Calculated properties

Compound  Space group  System  Theory  Result
Cs4NaSnWO3F9  P3m1  -  r2SCAN  ΔHf -2.9 eV/atom
scandium copper phosphide (ScCu₄P₂)  #136  -  LDA  modulus of rigidity (G) 69 GPa; elastic modulus 181 GPa
Ra2Ba2O(O2)3  P4/nmm  -  HSE06  theoretical min. direct gap 3.42 eV
Ni₂Sc₃Si₂I  #194  -  r2SCAN  modulus of rigidity (G) 38 GPa; elastic modulus 98 GPa
TaRu3  Pm-3m  (110) surface  r2SCAN  specific surface energy 2.8 J/m^2
Ni₃CoSr₄B₄N₄  #111  -  r2SCAN  volumetric mass density 5.44 g/cc; signed distance to the hull of all other phases (positive above) 61 meV per atom; cohesive energy per atom 5.16 eV/atom; density of states at the Fermi level 0.11 per eV per atom
AlAgSeS  #1  -  HSE06  theoretical min. direct gap 2.85 eV; theoretical fundamental gap including spin–orbit effects 2.81 eV
TaAlSrBaO₆  #216  -  r2SCAN  bulk modulus 183 GPa